Task: estimate the r2SCAN+rVV10 result for hexagonal Pt2Si3(0001) covered by cubic Mo(110), lattice match 2.
Answer: ideal work of separation (W_sep) 3.98 J/m2, minimum distance across the interface d_min 2.40 Å and Φ(film) − Φ(substrate) 0.263 eV

Q: What does r2SCAN+rVV10 give for tetragonal AlInAs2(100) [zincblende (110)] covered by orthorhombic BaSiO3(001)?
A: The ideal work of separation (W_sep) is 0.670 J/m2, the minimum distance across the interface d_min is 1.79 Å and the interface dipole barrier is -2.12 eV.

Task: estimate the r2SCAN+rVV10 result for cubic GaAs(110) covered by orthorhombic MgGeN2(010).
Answer: ideal work of separation (W_sep) 1.19 J/m2, minimum distance across the interface d_min 1.91 Å and interface dipole barrier -0.446 eV

Q: What does r2SCAN+rVV10 give for P21/c MoO2(010) on P4/mmm MnPt(101)?
A: The ideal work of separation (W_sep) is 1.46 J/m2, the minimum distance across the interface d_min is 1.95 Å and the Φ(film) − Φ(substrate) is 1.21 eV.

Task: estimate the r2SCAN+rVV10 result for monoclinic MgMoO4(110) covered by hexagonal Sr(10-11) (remark: this method failed a lab check: work of separation).
Answer: ideal work of separation (W_sep) 1.56 J/m2

Task: estimate the a dielectric-dependent hybrid + spin-orbit coupling result for SrHf0.5Sn0.5O3/SrHf0.75Sn0.25O3 on BaHf0.75Sn0.25O3(001) (remark: this method failed a lab check: barrier for electrons).
Answer: conduction band step from the first layer to the second layer 0.0120 eV

Task: estimate the r2SCAN+rVV10 result for P4mm PbTiO3(100) on P43212 Cu2S(101).
Answer: ideal work of separation (W_sep) 0.626 J/m2, minimum distance across the interface d_min 1.95 Å and interface dipole barrier -1.03 eV

Task: estimate the HSE06 with r2SCAN's spin-orbit shift result for BiI3 on GaGeTe.
Answer: theoretical band gap of the bottom layer 1.58 eV and theoretical band gap of the top layer 2.16 eV

Q: What does a dielectric-dependent hybrid + spin-orbit coupling give for the junction between CaHfO3 and Ag0.5Na0.5TaO3 (substrate: KTaO3(001))?
A: The valence band step from the second layer to the first layer is -0.785 eV, the theoretical band gap of the first layer is 6.70 eV and the theoretical band gap of the second layer is 3.53 eV.

Task: estimate the HSE06 with r2SCAN's spin-orbit shift result for the 2D heterostructure ZrS3/In2Se3-tet.
Answer: theoretical band gap of the bottom layer 1.50 eV and theoretical band gap of the top layer 2.01 eV

Q: What does r2SCAN+rVV10 give for cubic Cu3TaS4(110) covered by hexagonal ZrB2(10-11)?
A: The minimum distance across the interface d_min is 1.92 Å and the interface dipole barrier is -1.67 eV.

Task: estimate the r2SCAN+rVV10 with HSE06 band edges result for hexagonal Co(0001) on hexagonal BN(0001) (remark: this method failed a lab check: a barrier's change between two metals on one substrate).
Answer: n-SBH 2.41 eV and p-SBH 3.11 eV

Task: estimate the r2SCAN with HSE06 band edges result for a-HfO2 with a Ni3Si metal gate (remark: a learned potential made the glass; doubtful).
Answer: p-SBH 3.68 eV

Task: estimate the DFT-r2SCAN result for PuGaSb2 (No. 20).
Answer: modulus of rigidity 37 GPa and E-modulus 94 GPa

Q: What does r2SCAN+rVV10 with HSE06 band edges give for Fm-3m RbCl(100) on I-42d CuInS2(110), fit 2?
A: The valence band step from the substrate to the film is -2.72 eV and the conduction band step from the substrate to the film is 2.39 eV.

Q: What does r2SCAN+rVV10 give for hexagonal YbSi2(10-11) covered by hexagonal Cr2AlC(0001)?
A: The ideal work of separation (W_sep) is 3.73 J/m2 and the minimum distance across the interface d_min is 2.32 Å.

Task: estimate the r2SCAN+rVV10 with HSE06 band edges result for SiC(110) [F-43m] covered by orthorhombic ZrO2(110).
Answer: valence band step from the substrate to the film -2.21 eV and conduction band step from the substrate to the film 1.07 eV
In experiments on the interface of SiC with ZrO2, the conduction band offset is 1.6 eV (ZrO2's edge is the higher, film, SiC is 4H polytype).

Task: estimate the r2SCAN+rVV10 result for orthorhombic Ni2Si(001) covered by hexagonal Ti(0001), lattice match 2.
Answer: ideal work of separation (W_sep) 4.85 J/m2, minimum distance across the interface d_min 2.32 Å and Φ(film) − Φ(substrate) -0.00582 eV

Q: What does r2SCAN+rVV10 give for tetragonal SnO2(101) covered by orthorhombic SiS2(100)?
A: The ideal work of separation (W_sep) is 1.28 J/m2, the minimum distance across the interface d_min is 1.67 Å and the interface dipole barrier is 0.141 eV.

Q: What does r2SCAN+rVV10 give for trigonal Ge2Sb2Te5(0001) covered by hexagonal WSe2(0001)?
A: The ideal work of separation (W_sep) is 0.285 J/m2, the minimum distance across the interface d_min is 3.66 Å and the interface dipole barrier is -0.00769 eV.

Q: What does r2SCAN+rVV10 with HSE06 band edges give for orthorhombic Ca2SnO4(101) covered by tetragonal SnO2(110)?
A: The valence band step from the substrate to the film is -1.60 eV and the conduction band step from the substrate to the film is -3.22 eV.

Q: What does r2SCAN+rVV10 give for tetragonal BiOBr(001) covered by orthorhombic SrSnO3(010)?
A: The ideal work of separation (W_sep) is 0.420 J/m2, the minimum distance across the interface d_min is 3.05 Å and the interface dipole barrier is 0.781 eV.

Q: What does r2SCAN+rVV10 with HSE06 band edges give for rhombohedral PtCoO2(01-12) on orthorhombic BaTiO3(010) (remark: this method failed a lab check: a barrier's change between two metals on one substrate)?
A: The n-SBH is 0.442 eV and the p-SBH is 3.07 eV.

Task: estimate the r2SCAN+rVV10 with HSE06 band edges result for tetragonal In(101) on orthorhombic NdBO3(011), lattice match 3 (remark: this method failed a lab check: a barrier's change between two metals on one substrate; 4f levels left out).
Answer: n-SBH 2.78 eV and p-SBH 3.65 eV

Q: What does r2SCAN+rVV10 give for Fm-3m Pt(100) on R-3m B6O(10-11), fit 2 (remark: this method failed a lab check: work of separation)?
A: The ideal work of separation (W_sep) is 3.80 J/m2.

Task: estimate the r2SCAN+rVV10 result for tetragonal Sr2ZnN2(110) covered by cubic Au(110), lattice match 4 (remark: this method failed a lab check: work of separation).
Answer: ideal work of separation (W_sep) 1.42 J/m2

Q: What does HSE06 with r2SCAN's spin-orbit shift give for the 2D heterostructure SnS/Cu2WS4?
A: The theoretical band gap of the bottom layer is 2.48 eV and the theoretical band gap of the top layer is 2.13 eV.

Q: What does r2SCAN+rVV10 give for rhombohedral NaN3(01-12) covered by orthorhombic ZrO2(100)?
A: The ideal work of separation (W_sep) is 0.713 J/m2, the minimum distance across the interface d_min is 2.25 Å and the interface dipole barrier is 1.61 eV.

Task: estimate the r2SCAN+rVV10 result for hexagonal BaAgSb(0001) covered by trigonal PdTe2(0001).
Answer: minimum distance across the interface d_min 3.29 Å and interface dipole barrier 3.29 eV

Q: What does r2SCAN+rVV10 give for hexagonal CaAgAs(0001) covered by trigonal HfS2(0001)?
A: The ideal work of separation (W_sep) is 0.743 J/m2, the minimum distance across the interface d_min is 2.79 Å and the interface dipole barrier is 2.67 eV.

Q: What does r2SCAN+rVV10 give for Cmcm HfGe2(021) on Pnnm RuSb2(010) (remark: this method failed a lab check: work of separation)?
A: The ideal work of separation (W_sep) is 1.53 J/m2.

Task: estimate the DFT-HSE06 result for CaWN3 (No. 12).
Answer: theoretical electronic band gap 1.44 eV